DFT results

Task: estimate the GGA-PBEsol result for CdP4 (P21/c).
Answer: minimum first-shell distance around P 2.186 Å and distance from P to its farthest first-shell neighbor 2.268 Å

Q: What does GGA-PBEsol give for In7P4As3 (#8)?
A: The minimum first-shell distance around P is 2.540 Å and the distance from P to its farthest first-shell neighbor is 2.557 Å.

Task: estimate the r²SCAN result for cristobalite-like BPO4 (-0.5% uniaxial strain along [100]) (remark: doubtful).
Answer: minimum first-shell distance around P 1.527 Å and distance from P to its farthest first-shell neighbor 1.527 Å

Q: What does GGA-PBEsol give for ordered NbAs0.25P0.75 (#5)?
A: The minimum first-shell distance around P is 2.508 Å and the distance from P to its farthest first-shell neighbor is 2.552 Å.

Task: estimate the DFT-LDA result for ordered Ga1.5Al1.5NP2 (#8).
Answer: minimum first-shell distance around P 2.246 Å and distance from P to its farthest first-shell neighbor 2.429 Å

Q: What does GGA-PBEsol give for Ga5InP3As3 (#8)?
A: The minimum first-shell distance around P is 2.349 Å and the distance from P to its farthest first-shell neighbor is 2.525 Å.

Task: estimate the GGA-PBE result for GaB5P6 (#8).
Answer: minimum first-shell distance around P 1.927 Å and distance from P to its farthest first-shell neighbor 2.253 Å

Task: estimate the GGA-PBEsol result for ordered In0.75Ga0.25P0.75Sb0.25 (#6).
Answer: minimum first-shell distance around P 2.407 Å and distance from P to its farthest first-shell neighbor 2.647 Å

Q: What does GGA-PBE give for Ga4PAsSb2 (Pm)?
A: The minimum first-shell distance around P is 2.395 Å and the distance from P to its farthest first-shell neighbor is 2.471 Å.

Q: What does r²SCAN give for Sc5Al2P7 (C2/m)?
A: The minimum first-shell distance around P is 2.482 Å and the distance from P to its farthest first-shell neighbor is 2.687 Å.

Task: estimate the r2SCAN+rVV10 result for NiPS3 (#12).
Answer: minimum first-shell distance around P 2.029 Å and distance from P to its farthest first-shell neighbor 2.161 Å

Q: What does GGA-PBE give for Al2GaN2P (#4)?
A: The minimum first-shell distance around P is 2.333 Å and the distance from P to its farthest first-shell neighbor is 2.363 Å.

Task: estimate the GGA-PBE result for CrCsP2Se7 (#5).
Answer: minimum first-shell distance around P 2.209 Å and distance from P to its farthest first-shell neighbor 2.327 Å

Q: What does rev-vdW-DF2 give for B6N5P (Cm)?
A: The minimum first-shell distance around P is 1.821 Å and the distance from P to its farthest first-shell neighbor is 1.905 Å.

Task: estimate the GGA-PBE result for AlGaIn4P6 (#6).
Answer: minimum first-shell distance around P 2.397 Å and distance from P to its farthest first-shell neighbor 2.586 Å

Q: What does GGA-PBE give for ordered Ga0.25Al0.75P0.25As0.75 (#8)?
A: The minimum first-shell distance around P is 2.393 Å and the distance from P to its farthest first-shell neighbor is 2.416 Å.

Q: What does GGA-PBE give for Al6AsP2Sb3 (Cm)?
A: The minimum first-shell distance around P is 2.396 Å and the distance from P to its farthest first-shell neighbor is 2.482 Å.

Task: estimate the GGA-PBE result for In3N2P (#8).
Answer: minimum first-shell distance around P 2.456 Å and distance from P to its farthest first-shell neighbor 2.539 Å

Q: What does r²SCAN give for Al4NPAs2 (#8)?
A: The minimum first-shell distance around P is 2.303 Å and the distance from P to its farthest first-shell neighbor is 2.404 Å.